DFT-HSE06 predicts that Ta2WAu (space group Ama2) has a mean density of states in a window of roughly ±0.4 eV centred on EF of 0.855 states/eV per atom.